DFT results

orthorhombic RbIn(SeO₃)₂ (Pnma, orthorhombic) (calculated at 300 K) was studied in DFT-r2SCAN, where its cubic forces at classical thermal displacements percent of harmonic equals 17, its four phonon percent of heat carrying phonons scattering equals 28 and its tunnelling percent of conductivity equals 35.
Within DFT-r2SCAN, Ca3Al3SbSi2O14 (P321) (at 300 K) is found to have a cubic forces at classical thermal displacements percent of harmonic of 14, a four phonon percent of heat carrying phonons scattering of 21 and a tunnelling percent of conductivity of 40.
D022 VNi₃ (calculated at 600 K) was studied in DFT-r2SCAN, where its cubic forces at classical thermal displacements percent of harmonic equals 20, its four phonon percent of heat carrying phonons scattering equals 24 and its tunnelling percent of conductivity equals 3.
tetragonal MgCr₅S₈ (I-4m2, tetragonal) (calculated at 300 K) was studied in DFT-r2SCAN, where its cubic forces at classical thermal displacements percent of harmonic equals 16, its four phonon percent of heat carrying phonons scattering equals 4 and its tunnelling percent of conductivity equals 2.